{"compound": "MgZnSn2As4", "space_group": "I-4", "system": "Mg-site Al, in the growth limit that most favours this defect", "method": "r2SCAN+rVV10 with HSE06 band edges", "defect formation energy ΔHD,q (q = +1, EF = EV) [eV]": -0.51, "defect formation energy ΔHD,q (q = 0, EF = EV) [eV]": 0.46}
{"compound": "Bi2Mg4O9", "space_group": "P-3c1", "system": "H in an interstitial position, host decomposition products as atomic reservoirs", "method": "r2SCAN with HSE06 band edges", "remark": "further charges may be stable", "defect formation energy ΔHD,q (q = +1, EF = EV) [eV]": -1.25, "defect formation energy ΔHD,q (q = -1, EF = EV) [eV]": 4.71}
{"compound": "Si2N2O", "space_group": "Cmc21", "system": "F on O's site next to interstitial H", "method": "HSE06 hybrid DFT", "metastable (2+/+) thermodynamic transition level above the valence band edge [eV]": 3.02, "metastable (2+/+) thermodynamic transition level below the conduction band edge [eV]": 3.59, "metastable (-/2-) thermodynamic transition level above the valence band edge [eV]": 4.39, "metastable (-/2-) thermodynamic transition level below the conduction band edge [eV]": 2.21}
{"compound": "CaGa2S4", "space_group": "Fddd", "system": "Li on Ca's site, site 8b at 0.12 0.12 0.62", "method": "r2SCAN with HSE06 band edges", "remark": "further charges may be stable", "FWHM at 300 K of the luminescence from electron capture by a centre of charge 0 [eV]": 0.40}
{"compound": "NbSe2", "space_group": "P-6m2", "system": "layer: kind 2 of 3", "method": "r2SCAN+rVV10", "exfoliation energy per unit area [meV/Å²]": 23.7, "exfoliation energy [meV atom⁻¹]": 83, "exfoliation energy relative to a lower-energy bulk stacking [meV/Å²]": 24.2, "monolayer ionization potential [eV]": 5.61}
{"compound": "LiCaSi2", "space_group": "Pnma", "system": "(102) surface plane, Ca-terminated, with Ca and Li beneath", "method": "r2SCAN meta-GGA", "E_surf [J/m²]": 0.66}
{"compound": "Ag2GeO3", "space_group": "P212121", "system": "O-site C, crystallographic site 4a located at 0.19, 0.64, 0.71", "method": "r2SCAN with HSE06 band edges", "ZPL for capture of a valence-band hole (initial charge state 0) [eV]": 0.71, "reorganization energy for hole capture by the q = 0 defect [eV]": 0.19, "photoluminescence peak energy for radiative recombination of a valence-band hole with the defect in charge state 0 [eV]": 0.52, "full width at half maximum of the emission band at 300 K for hole capture at charge 0 [eV]": 0.23}
{"compound": "Ti2O(PO4)2", "space_group": "P-1", "system": "O-site Cl, Wyckoff site 2i, x = 0.13, y = 0.78, z = 0.98", "method": "HSE06 hybrid DFT", "remark": "further charges may be stable", "(+/0) thermodynamic transition level above the valence band edge [eV]": 3.80, "(+/0) thermodynamic transition level below the conduction band edge [eV]": 1.00}
{"compound": "HfZrO4", "space_group": "P-4m2", "method": "r2SCAN meta-GGA", "calculated spin-orbit-corrected direct band-gap energy [eV]": 4.93}
{"compound": "CuBSe2", "space_group": "Pna21", "system": "Se-site F, crystallographic site 4a located at 0.11, 0.14, 0.61", "method": "r2SCAN with HSE06 band edges", "ZPL for capture of a valence-band hole (initial charge state 0) [eV]": 1.38, "reorganization energy for hole capture by the q = 0 defect [eV]": 0.36, "mean phonon energy of the q → q + 1 hole-capture transition with q = 0 [meV]": 41, "lower bound on the electron–phonon coupling strength (Huang–Rhys S) for hole capture at defect charge 0": 8.9, "classical barrier ΔEb for non-radiative hole capture in the 0 charge state [eV]": 0.71, "photoluminescence peak energy for radiative recombination of a valence-band hole with the defect in charge state 0 [eV]": 1.02}
{"compound": "Ag2Zr(SeO3)2F2", "space_group": "Cmce", "system": "O vacancy defect, 16g, (x, y, z) = (0.18, 0.07, 0.49), μi fixed by the compound's decomposition phases", "method": "r2SCAN with HSE06 band edges", "remark": "further charges may be stable", "energy of defect formation with the Fermi level at the gap centre [eV]": 2.16}
{"compound": "Cu6SnWSe8", "space_group": "F-43m", "system": "Mg on Cu's site, in the growth that favours it most", "method": "r2SCAN with HSE06 band edges", "remark": "further charges may be stable", "energy of defect formation with the Fermi level at the gap centre [eV]": 0.78}
{"compound": "Rb2Pt(CN)4", "space_group": "Imma", "system": "(101) surface plane, N-terminated, with Rb beneath, from the bulk band edges", "method": "r2SCAN meta-GGA", "electron affinity χ [eV]": 3.47}
{"compound": "Ba3In2P4", "space_group": "C2/c", "system": "(101) surface plane, In-terminated, with P beneath", "method": "r2SCAN+rVV10", "outward shift δz of outer In atoms with respect to mid-slab [angstrom]": -0.72}
{"compound": "fluorite-type PtGa2", "space_group": "Fm-3m", "system": "(111) surface plane, Ga-terminated, with Pt beneath", "method": "r2SCAN meta-GGA", "electron work function [eV]": 4.33}
{"compound": "Cd3Se2S", "space_group": "Cc", "system": "(13-3) surface plane, Cd3Se2S-terminated, with Cd3Se2S beneath", "method": "r2SCAN+rVV10", "avg. surface energy γs [J/m²]": 0.51, "average isotropic surface stress (positive = tensile) [N/m]": 0.3}